Computed values

According to PBEsol on HSE06 geometries, an In atom occupying a Ga lattice site neighboring a Fe atom occupying a Ga lattice site in alpha-GaN (charge 0, spin 5/2, about Cs symmetry, nucleus: Fe with 4 N at 1.95 to 1.98 Å, part of the defect and with the most spin) has a net unpaired spin inside the atomic Voronoi polyhedron of 3.820 electrons.